Compound & Space group & System & Theory & Result \\
\hline
trigonal RbZr$_{2}$N$_{3}$ & P$\bar{3}$m1 & - & r²SCAN & energy of formation -1.50 eV per atom \\
monoclinic Bi$_{5}$Ru$_{2}$O$_{12}$ & C2/m & - & HSE06 & calculated least direct gap 1.61 eV; calculated band gap with spin-orbit coupling 1.49 eV \\
IrCu17P9 & I-4m2 & (411) surface & r²SCAN & surface energy 0.97 J/m² \\
Ti3Mo2N6 & R-3m & - & r²SCAN & energy of formation -1.09 eV per atom \\